- Ga2SeS (P3m1), sheet, 2 layers: GLLB-SC hole effective mass (harmonic mean over directions) 3.487 m₀